Calculated properties

Q: What does HSE06 give for Cu1 K1 Na2 O2 in I4mm?
A: The calculated least direct gap is 3.72 eV and the calculated band gap with spin-orbit coupling is 3.24 eV.

Q: What does HSE06 give for AuS in C2/m?
A: The calculated least direct gap is 1.84 eV, the calculated band gap with spin-orbit coupling is 0.66 eV and the calculated least direct gap with spin-orbit coupling is 1.84 eV.

Q: What does HSE06 give for Ba2 Cl6 Fe1 in P21/c?
A: The calculated least direct gap is 3.98 eV.

Task: estimate the HSE06 result for Be1 Cl5 Cs3 in I4/mcm.
Answer: calculated least direct gap 6.70 eV and calculated band gap with spin-orbit coupling 6.68 eV

Task: estimate the HSE06 result for Ag1 F5 Zn1 in C2/c.
Answer: calculated least direct gap 1.86 eV and calculated band gap with spin-orbit coupling 1.49 eV

Q: What does HSE06 give for Br7 Fr1 Ti2 in P21/m?
A: The calculated least direct gap is 2.74 eV and the calculated band gap with spin-orbit coupling is 2.70 eV.

Task: estimate the r2SCAN result for alpha-Rb2Al2O(BO3)2.
Answer: calculated least direct gap 4.95 eV

Q: What does r²SCAN+rVV10 give for Pb2 Rb2 Se1 Te2 in C2/m?
A: The calculated least direct gap is 1.22 eV and the calculated band gap with spin-orbit coupling is 0.61 eV.